First-principles data

MgSiSr in P4/nmm / vdW-DF-cx / formation energy -0.5 eV per atom